Computed values

Crystal  Space group  Functional  Density [g/cm³]  Cohesive energy [eV/atom]
Ga7FeN8  P3m1  DFT-r2SCAN  5.94  4.46